* Co$_{2}$PtPd (P4/mmm, no. 123): SCAN calculated energy band gap 0.00 eV